Computed values

RaSn2Se5 in Pbam, (110) surface
functional: r²SCAN+rVV10
surface energy σ: 0.33 J/m^2